First-principles data

ZnIr₃Y₂ (#166), Mn atom occupying an Ir lattice site (MnIr), 1-in-12 replacement by PBEsol => density of states within about 0.4 eV of the Fermi energy 0.733 states/eV per atom, spin polarization around the Fermi energy -3.89 %, total spin magnetic moment of the cell 3.068 μ_B, maximum spin magnetic moment on a single atom 2.917 μ_B
Cu₂BaSi (#59), neutral Si self-interstitial (Siᵢ), supercell of 32 atoms by LDA => density of states within about 0.4 eV of the Fermi energy 0.461 states/eV per atom
Pd₁₃W₃ (#38) by r2SCAN+D3(BJ) => density of states within about 0.4 eV of the Fermi energy 0.710 states/eV per atom
Zr3TaSe8, sheet by HSE06 => density of states within about 0.4 eV of the Fermi energy 0.238 states/eV per atom
Al₂Np (#227), Sr atom occupying a Np lattice site (SrNp), 12.5% Sr substitution by MGGAC => density of states within about 0.4 eV of the Fermi energy 0.837 states/eV per atom, spin polarization around the Fermi energy 33.16 %, total spin magnetic moment of the cell 27.62 μ_B, maximum spin magnetic moment on a single atom 3.983 μ_B
CuYbSb (#194), Zn atom occupying a Cu lattice site (ZnCu), 1-in-8 replacement by PBEsol (remark: doubtful: the average over energy may be far from the value at the Fermi level itself, and can even change the other way) => density of states within about 0.4 eV of the Fermi energy 2.878 states/eV per atom
Ag4CuIn (P3m1), neutral In vacancy, 24-atom cell by r²SCAN => density of states within about 0.4 eV of the Fermi energy 0.299 states/eV per atom
SnBa₂Ge (#11), neutral Ba monovacancy (VBa) (next to 8 Ba, 3 Ge and 4 Sn), supercell of 32 atoms by r2SCAN+SOC => density of states within about 0.4 eV of the Fermi energy 0.318 states/eV per atom
VPt3S2Se6 (Pm) by LDA => density of states within about 0.4 eV of the Fermi energy 0.431 states/eV per atom, spin polarization around the Fermi energy 51.79 %, maximum spin magnetic moment on a single atom 1.494 μ_B
NiCu₃Ir₄ (#42) by PBEsol => density of states within about 0.4 eV of the Fermi energy 1.005 states/eV per atom, mixing enthalpy with respect to Pmmn IrNi and Pmmn IrCu 8.051 meV atom⁻¹
Pd₂PtTe₆ (#164), neutral C in an interstitial position (Cᵢ), supercell of 36 atoms by vdW-DF3-opt1 => density of states within about 0.4 eV of the Fermi energy 0.453 states/eV per atom
AlCuCoTa (#99), Fe atom occupying a Co lattice site (FeCo), 1-in-8 replacement by PBEsol => density of states within about 0.4 eV of the Fermi energy 0.652 states/eV per atom
Ba3Ga4Si2 (C2/m), Al substituting for Si, 1 in 6 by SOGGA => density of states within about 0.4 eV of the Fermi energy 0.528 states/eV per atom
Ga₂Au₂Sb (#194), neutral Sb monovacancy (VSb), supercell of 30 atoms by PBEsol => density of states within about 0.4 eV of the Fermi energy 0.353 states/eV per atom
TaTiC (#160), Mo atom occupying a Ta lattice site (MoTa) (site 1 of 2), 1-in-8 replacement by PBEsol => density of states within about 0.4 eV of the Fermi energy 0.683 states/eV per atom
6R-CaSi₂ by HSE06 => density of states within about 0.4 eV of the Fermi energy 0.126 states/eV per atom